Computed values

Within r2SCAN-D4//ωB97X-D3(BJ), the product complex for the gas-phase ligand-exchange reaction NbHF4 + SiH4 → NbH2F3 + SiH3F (S = 0) (remark: not checked against measurements) is found to have a ΔH(298 K) relative to separated reactants of 29.4 kJ mol⁻¹.

Al on Si's site next to Te on Si's site in diamond cubic Si (space group Fd-3m) (charge 0, spin 1/2, about C3v symmetry, nucleus: Si with 4 Si at 2.36 Å, 4.49 Å from the atom with the most spin, mean of 3 alike) was studied in PBEsol on HSE06 geometries (remark: the cell is far too small for this state), where its site spin magnetisation (Voronoi-cell integration) equals 0.004 electrons.

Within RPBE//rev-vdW-DF2, Rh(CO)2 adsorbed on Rh(111) precovered with 2.5 I per nm² (1.57 nm² cell) (remark: the same calculation in rev-vdW-DF2 missed its lab check on clean surfaces; a ligand is bound by another atom than usual; the clean surface's cell may differ in width) is found to have a ΔΔE_ads vs. clean surface (positive = weaker binding) of 0.12 eV.

a Si dangling bond (backed by two Si and one O) with added NH2 near the interface of La-doped HfO2/SiO2 on Si(001) (0.4 Å into the Si from interface 4, the lower (001) face of Si against SiO2) was studied in r2SCAN meta-GGA (remark: one site in one model; its depth differs with its charge; this method missed its lab check), where its d(N-H), q = 0 equals 1.009 Å, its harmonic wavenumber of the N-H stretching vibration for charge state 0 equals 3589 cm^-1, its anharmonic ν(N-H), q = 0 equals 3445 cm^-1, its N-D stretch frequency in the harmonic approximation, charge state 0 equals 2623 cm^-1 and its anharmonic N-D stretching frequency, charge state 0 equals 2545 cm^-1.

Dissolved La in NbN (space group P-6m2) (rich limits set by the pure elements or spontaneous vacancies, ignoring other compounds) was studied in RPBE on r2SCAN geometries (remark: the same calculation in r2SCAN missed its lab check), where its equilibrium activation energy Q for diffusion via Nb vacancies in the Nb-rich limit, measured from its lowest-energy site equals 4.89 eV and its Q (V_Nb mechanism, equilibrium, N-rich, from the most stable site) equals 2.98 eV.

oxygen interstitial close to the amorphous Al2O3/amorphous InGaZn4O7 interface (4.4 Å into the amorphous Al2O3 from interface 1, bonded to 3 Al at charge +2, bonded to 4 Al at charge -2, Fermi level at the VBM of amorphous InGaZn4O7, against O2 molecules) was studied in r2SCAN meta-GGA (remark: one site in one model; the defect moves or rebonds away from this site; its depth differs with its charge; not checked against measurements), where its E_f (q = +1) equals 0.79 eV.

A surface O atom (bonded to H and 3 Hf; donating an H bond to O; 1.5 Å below the adsorbate-free surface's top heavy atom) beside reacted acetylacetone (enol) (split into C5H7O2 (on Hf) and H (on O)) on hydroxyl-covered m-HfO2(-111) with terminal OH at 2.3/nm², bridging OH at 2.3/nm² and H2O at 2.3/nm² (θ = 0.76 nm⁻²) was studied in r2SCAN ΔSCF on r2SCAN+rVV10 geometries (remark: its lab check passed, but had no case like this; other products may be lower), where its O 1s core-level binding energy (CLBE, from the surface's pre-adsorption vacuum level, aligned to one measured peak) equals 536.37 eV, its O 1s binding energy shift relative to the substrate peak equals 1.63 eV, its O 1s CLS in the initial-state approximation, relative to the substrate peak equals 0.89 eV and its final-state component of the O 1s CLS (referenced to the substrate line) equals 0.74 eV.

centrosymmetric orthorhombic (Pbcn) Hf0.5Zr0.5O2 with Ba dopants on 6.25% and W dopants on 6.25% of the metal sites (fully relaxed, single Hf14Zr14Ba2W2O64 SQS) was studied in HSE06 on r2SCAN+rVV10 geometries (remark: not checked against measurements), where its calculated bandgap (counting any defect levels) equals 4.27 eV.

The reaction Si-N-H* + Si2Cl6 → Si-N-Si(SiCl3)Cl2* + HCl (next cycle's ligand exchange; following N-H* + SiCl4 → N-SiCl3* + HCl and then N-SiCl3* + NH3 → N-SiCl2(NH2)* + HCl and then N-SiCl2(NH2)* + NH3 → N-SiCl(NH2)2* + HCl and then N-SiCl(NH2)2* + NH3 → N-Si(NH2)3* + HCl; the grafted Si is bonded to one NH of the surface; SiCl3 = trichlorosilyl) on β-Si3N4(0001) slab with 6.0 NH2 and 6.0 NH surface sites per nm² (lateral cell size 1.50 nm²) was studied in r2SCAN+rVV10 (remark: not checked against measurements), where its E(pre-reaction complex) − E(surface) − E(gas-phase reactant) equals -1.03 eV, its ΔE_rxn (separated reactants → separated products) equals -0.34 eV, its reaction energy ΔE at the best site sampled, with reactants and products at infinite separation equals -0.42 eV, its reaction energy ΔE from non-interacting reactants to adsorbed products, desorption not included equals -0.76 eV and its energy of desorption of the volatile reaction product equals 0.43 eV.

A substitutional iron impurity at the gallium site in alpha-Ga2O3 (q = +2, S = 3/2, without phonon–carrier scattering, n_def = 1×10²⁰ cm⁻³) was studied in r2SCAN + T-matrix and Boltzmann transport (remark: this method missed its lab check on dopants that give free carriers; the defect's scattering is probably a little low; leaves out scattering by the defect's spin or reorientation), where its mean phonon-defect scattering rate at 1.5 THz (force-constant perturbation only) equals 1.5 ns⁻¹, its mean phonon-defect scattering rate at 2 THz (force-constant perturbation only) equals 5.9 ns⁻¹, its mean phonon-defect scattering rate at 3 THz (force-constant perturbation only) equals 71 ns⁻¹, its mean phonon-defect scattering rate at 4 THz (force-constant perturbation only) equals 74 ns⁻¹, its mean phonon-defect scattering rate at 6 THz (force-constant perturbation only) equals 78 ns⁻¹ and its mean phonon-defect scattering rate at 8 THz (force-constant perturbation only) equals 110 ns⁻¹.

the reaction I2* → 2 I* on Al-terminated D023-ZrAl3(110) was studied in r2SCAN+rVV10//rev-vdW-DF2 (remark: the same calculation in rev-vdW-DF2 missed its lab check; no saddle was found on the path), where its E_max(proposed path) − E(adsorbed reactant) equals 0.01 eV and its barrier along the proposed path, relative to the gas-phase reactant equals -1.58 eV.

The fluorine–iron complex (F_i–Fe_Ga) in wurtzite GaN (total spin moment of 4 μB in the 0 charge state and 5 μB in the -1 charge state) was studied in HSE06 hybrid DFT (remark: the same atoms are lower as another defect), where its transition level ε(-/0) measured from the VBM equals 0.93 eV and its transition level ε(-/0) measured down from the CBM equals 2.28 eV.

A C atom (in C3H9Si; bonded to 3 H and Si; one of 3 alike) of reacted SiMe3Cl (split into C3H9Si (on O) and Cl (on Al)) on clean a-Al2O3 slab (θ = 0.90 nm⁻²) was studied in PBEsol ΔSCF on r2SCAN+rVV10 geometries (remark: its lab check passed, but had no case like this; one small patch, and a learned potential made the glass; other products may be lower), where its C 1s core-level binding energy (CLBE, from the surface's pre-adsorption vacuum level, aligned to one measured peak) equals 289.64 eV.

An ordered alloy with Mg on 1 of 16 W sites in W (space group Im-3m, no. 229) (W15Mg (Pm-3m), neutral cell, [100] uniaxial tension with lateral and shear stresses relaxed) was studied in r2SCAN meta-GGA, where its d(W–W) (most elongated W–W bond, tensile strain ε = 12.5%) equals 3.648 Å, its d(W–W) (most elongated W–W bond, tensile strain ε = 15%) equals 3.745 Å, its d(W–W) (most elongated W–W bond, tensile strain ε = 17.5%) equals 3.841 Å and its d(W–W) (most elongated W–W bond, tensile strain ε = 20%) equals 3.910 Å.

A Zn atom (bonded to 4 O at 1.86 to 2.03 Å) in gallium zinc oxide (amorphous, 1 Ga per 2 Zn) (no defects, quench #4) was studied in r2SCAN meta-GGA (remark: such values missed their lab check; a learned potential made the glass; the sign means little, as η is near 1), where its nuclear quadrupole coupling constant C_Q of ⁶⁷Zn equals 30.2 MHz and its quadrupolar asymmetry equals 0.91.

Within rev-vdW-DF2//r2SCAN+rVV10, the reaction Hf* + F* + HNMe2(g) → Hf(NMe2)* + HF(g) at a top Hf atom (originally bonded to 6 F) on amorphous HfOF2 (1.39 nm² cell) (remark: not checked against measurements; one site of one small amorphous model) is found to have a reaction energy of the ligand's uptake of 0.86 eV.

the reaction Ru(hfac)2(CO)2* → Ru(hfac)(CO)2* + hfac* on Ru(0001) precovered with 3.8 CO per nm² (1.59 nm² cell, hfac: hexafluoroacetylacetonate) was studied in RPBE//rev-vdW-DF2 (remark: a lower path may have been missed; DFT didn't follow the whole path; an earlier saddle may be higher; the reactant is unbound in this method, so this means little), where its activation energy (E_a) relative to the adsorbed reactant state equals 0.63 eV.

Within optB88-vdW//rev-vdW-DF2, AlH(N(CH3)3) on NiAl(100), Al termination (remark: the same calculation in rev-vdW-DF2 missed its lab check) is found to have a formation energy ΔE_f with respect to solid aluminum and gaseous CH4, NH3 and H2 of 0.60 eV.

Within r2SCAN meta-GGA, the vacancy–phosphorus complex (V_O–P_Si) in zircon (ZrSiO4) (q = -3) (remark: such values missed their lab check, which had only other elements) is found to have an initial-state chemical shift of the zirconium 3d binding energy for one atom 2.6 Å from the centre of the defect, referenced to the perfect lattice of -1.65 eV, an initial-state chemical shift of the zirconium 3d binding energy for one atom 2.9 Å from the centre of the defect, referenced to the perfect lattice of -1.91 eV, an initial-state chemical shift of the zirconium 3d binding energy for one atom 3.1 Å from the centre of the defect, referenced to the perfect lattice of -1.13 eV, an initial-state chemical shift of the zirconium 3d binding energy for one atom 3.9 Å from the centre of the defect, referenced to the perfect lattice of -1.35 eV and an initial-state chemical shift of the zirconium 3d binding energy for one atom 4.0 Å from the centre of the defect, referenced to the perfect lattice of -1.60 eV.

Cleavage through a sheet of Cu on Co sites in the (111) plane of CoSi2 (space group Fm-3m, no. 225) (C1 fluorite type, Cu density 2.05 nm⁻² (1/4 planar primitive cells), cell kept neutral, split between atomic planes 1.53 Å apart, Si as the outermost layer on each side, Cu ending up on the relaxed post-cleavage surface) was studied in r2SCAN meta-GGA, where its Cu Bader charge equals -0.63 e, its shortest copper-silicon distance equals 2.347 Å and its signed perpendicular distance Δz of Cu above the outermost atom of the host equals -0.56 Å.

a CaTiO3/CaZrO3 superlattice (perovskite structure, (001) orientation) (P21 structure at zero stress, 1 + 1 cation planes per period, a ≤ b (pseudocubic)) was studied in DFT-LDA (remark: not checked against measurements), where its average polar shift of Ti in the a direction equals 0.067 Å, its polar displacement parallel to b averaged over titanium sites equals 0.000 Å and its average polar displacement of Ti along c equals 0.000 Å.

Within r2SCAN meta-GGA, a Ga atom (bonded to 5 O at 1.86 to 2.02 Å) in a-In–Ga–Zn–O with cation ratio In:Ga:Zn = 2:3:1 (no defects, quench #4) (remark: such values missed their lab check; a learned potential made the glass) is found to have a ⁷¹Ga quadrupole coupling C_Q (eQV_zz/h) of 8.8 MHz and a quadrupolar asymmetry of 0.44.

Within rev-vdW-DF2 with HSE06 band edges, a substitutional selenium impurity at the nitrogen site in Al7BN8 (space group Cm, no. 8) (ordered alloy, 2a site coordinated by 1 B and 3 Al at an average distance of 1.83 Å, chemical potentials set to those of the pure elements) (remark: a lower state may be missing; not converged with the cell's size; not checked against measurements) is found to have a defect formation energy with E_F halfway between the VBM and CBM of 3.74 eV and an energetically most favorable charge state, Fermi level halfway between VBM and CBM of 1 e.

The band of the torsion of OH bonded to Si (one mode per cell) at the reacting site before the step O-H* + SiMe3(NC4H8) → O-SiMe2(NC4H8)* + CH4 on a-SiO2 with 4.1 surface OH sites per nm² (A_cell = 1.5 nm²) was studied in r2SCAN+rVV10 (remark: not checked against measurements; one small patch, and a learned potential made the glass; less sure, as it couples to atoms that were held), where its infrared intensity I_⊥ (per cell, field perpendicular to the surface plane) equals 13 km/mol.

the gas-phase abstraction Ru(Me-amd)2(CO)2 + OH → Ru(CH3NC(CH2)NCH3)(Me-amd)(CO)2 + H2O (Me-amd: N,N'-dimethylacetamidinate) was studied in ωB97M-V//ωB97X-D3(BJ) (remark: this method missed its lab check on transition metals' reaction enthalpies), where its Δ_rH(298 K) equals -88.4 kJ mol⁻¹, its Gibbs free energy change for the reaction at 100 °C and 1 bar equals -90.5 kJ mol⁻¹, its Gibbs free energy change for the reaction at 200 °C and 1 bar equals -91.6 kJ mol⁻¹, its Gibbs free energy change for the reaction at 300 °C and 1 bar equals -92.9 kJ mol⁻¹ and its Gibbs free energy change for the reaction at 400 °C and 1 bar equals -94.3 kJ mol⁻¹.

a 3-layer stack of α-In2Se3-type In2S3 (fourfold side up) in AcBbA BaCcB CbAaC stacking (anion positions in capital letters, lowest atomic plane first) was studied in DFT-LDA (remark: not checked against measurements; rough, as the gap is nearly or fully closed; a negative gap means that bands overlap), where its calculated bandgap equals -0.04 eV.

Within DD-PBE0 on HSE06 geometries, Nb on Zr's site next to interstitial F in monoclinic ZrO2 (space group P21/c) (charge -1, spin 1/2, about C1 symmetry, nucleus: F with 3 Zr at 2.19 to 2.40 Å and 4 O at 2.29 to 2.45 Å, part of the defect, 3.31 Å from the atom with the most spin) is found to have a ¹⁹F isotropic hfc constant of -3.07 MHz, an axial component b of the fluorine-19 hyperfine interaction (A∥ = a_iso + 2b) of 2.65 MHz and a site spin magnetisation (Voronoi-cell integration) of 0.004 electrons.

a Si dangling bond (backed by two O and one Si) near the interface of SiO2 on Si(110) (1.4 Å into the amorphous SiO2 from interface 1, total charge 0, reaction: Si-F + H2O → Si-OH + HF) was studied in HSE06 hybrid DFT (remark: one path at one site in one model; not checked against measurements), where its initial state (IS) energy with the noninteracting neutral passivated defect and H2O gas molecule as the reference equals -0.22 eV.

Within r2SCAN+rVV10, Hf0.5Zr0.5O2 (polar orthorhombic Pca2₁) doped with Sc on 12.5% of the cation sublattice and charge-balanced by vacancies on 3.12% of O sites ((111) film with ε_xx = ε_yy = +2% in the film plane, one Hf14Zr14Sc4O62 SQS supercell, homogeneous reversal via space group Pbcm, O atoms traversing the cation planes) (remark: this method missed its lab check; the polar phase is strongly distorted; real films switch at far lower fields) is found to have an intrinsic switching field from the maximum slope of the energy path, forward of 22.4 MV/cm and an intrinsic coercive field from the maximum slope of the switching path, backward of 15.4 MV/cm.

Within r2SCAN meta-GGA, an O atom (bonded to 2 In and 1 Ga; 3.43 Å from the defect) at an O vacancy holding one H (charge +1; as H on metal; the missing O was bonded to 2 In and 1 Zn; nearest metals In at 2.1 Å, Zn at 2.5 Å, Zn at 2.6 Å, In at 2.7 Å and Zn at 3.2 Å) in a-In–Ga–Zn–O with cation ratio In:Ga:Zn = 2:1:2 (remark: such values missed their lab check; a learned potential made the glass) is found to have an oxygen-17 quadrupolar coupling C_Q of 5.24 MHz and a quadrupolar asymmetry of 0.43.

the aqueous cleavage of the Ge-Si bond of Ge(OH)2-Si on an edge of a ten-atom cage cut from silicon and capped with H, as on a (100) face, with Si elsewhere (a cluster model of SiGe) by HF (3 further explicit waters, etchant at 1 mol/L, an alternative to the lowest path found, associative path) was studied in ωB97M-V/C-PCM//B3LYP-D4 (remark: this method missed its lab check; ωB97M-V's barriers for Ge and SiGe are far above those from measured etch rates), where its effective activation Gibbs energy at 25 °C (maximum rise above the lowest preceding minimum, reactants included) equals 134.3 kJ mol⁻¹.

B-O bond cleavage in the borosilicate glass cluster model BF2-OSi(OH)3 by HF together with H3PO4 in aqueous solution (associative mechanism, 3 additional explicit waters, preformed etchant complex at 1 mol/L) was studied in ωB97M-V/SMD//B3LYP-D4 (remark: this method missed its lab check; in ωB97M-V/SMD it lies below a neighboring minimum, so is no barrier from that side), where its Gibbs free energy of the first transition state (B-F bond formation and 2 H transfers) relative to the separated reactants at 25 °C equals 16.9 kJ mol⁻¹ and its Gibbs free energy change from the isolated reactants to the second transition state (hydrogen transfer) at 25 °C equals -30.1 kJ mol⁻¹.